First-principles data

At the rev-vdW-DF2 level, AlH3(N(CH3)3) adsorbed on Al-terminated D023-ZrAl3(110) (remark: some starts fell apart, so it may be short-lived) shows a shortest aluminum-aluminum bond from adsorbate to surface of 2.72 Å, a minimum bond length from adsorbed-species aluminum to surface zirconium of 2.82 Å, a minimum bond length from adsorbed-species hydrogen to surface aluminum of 1.70 Å, an intra-adsorbate Al–N bond length of 2.11 Å, an intra-adsorbate C–N bond length of 1.49 Å and a maximum Al–H bond distance in the adsorbate of 1.99 Å.
At the rev-vdW-DF2 level, Al(N(CH3)3) adsorbed on Al-terminated NiAl(100) shows a shortest aluminum-aluminum bond from adsorbate to surface of 2.60 Å, an intra-adsorbate Al–N bond length of 2.08 Å and an intra-adsorbate C–N bond length of 1.48 Å.